DFT results

1. Rh (metallic rhodium) (Fm-3m), solute element Al at the (111)-oriented free surface, stepped (332) slab, no reconstruction, step type: B (close-packed, triangular microfacet), terrace width: 12.3 Å, coverage: 1 Al per 8.0 Å of step, adatom site: terrace hcp: GGA-PBEsol height above the unrelaxed terrace 1.75 Å, shortest Al-Rh distance 2.41 Å
2. amorphous In-Ga oxide (In:Ga = 1:5), Ga atom (neighbours O at 1.85, 1.86 and 1.97 Å; H at 1.52 Å; nearest metal Ga at 2.99 Å; 1.52 Å from the defect) at interstitial H (charge -1; as H on metal; nearest metals Ga at 1.5 Å, Ga at 2.6 Å, Ga at 2.7 Å, In at 2.8 Å and Ga at 3.1 Å): HSE06 on r2SCAN geometries (remark: such values missed their lab check; a learned potential made the glass; usually not the lowest form at this charge; includes a lasting rearrangement of the glass) quadrupole coupling C_Q of ⁷¹Ga 36.8 MHz, field-gradient asymmetry η 0.82